{"formula": "Hf3Ti3Mo2N8", "sg": "P2/m", "xc": "GGA-PBEsol", "remark": "doubtful: the cell and its end members may not have kept one structure", "energy of mixing from Ti3MoN4 and Hf3MoN4 in the R-3m structure [meV/atom]": 19.65}